First-principles data

GaP in R-3m, (0001) surface, 6.4 Å film by PBE0@PBE => E$_{vac}$ − E$_{CBM}$ 2.40 eV [measured: GaP (F-43m): electron affinity 4 eV (300 K)]
PdAu intermetallic in P4/nmm, (100) surface plane, 8.6 Å thin film by DFT-PBE => nearest-neighbor distance averaged over all atoms 2.760 angstrom, slab thickness between the outermost nuclei 7.114 angstrom, shortest interatomic distance 2.714 angstrom
Ti2CoNiSi2 in Pmn21 by MACE-MPA-0 (machine-learned potential) (remark: without LO-TO splitting) => highest phonon wavenumber at q = 0 (without LO–TO splitting) 407 cm-1
WS$_2$ (tungsten sulfide) in P6$_3$/mmc, 2D form, 1 monolayer by GLLB-SC => conduction-band effective mass 0.31 m0
SrAuSi$_3$ (strontium gold silicide) in I4mm, (100) surface plane, 8.8 Å thin film by DFT-r2SCAN => surface energy σ 0.75 J/m²
Na$_3$LiC$_2$O$_6$ in Cm by DFT-r2SCAN (remark: doubtful: it includes the strain energy of another functional's geometry) => heat of formation -1.89 eV/atom
CuTe2Cl in P21/c, sheet, 1 layer by PBE+D3 => ionization potential 4.69 eV
geikielite (MgTiO3) in R-3, (0001) surface, 14.0 Å film by HSEsol => ionization potential 5.22 eV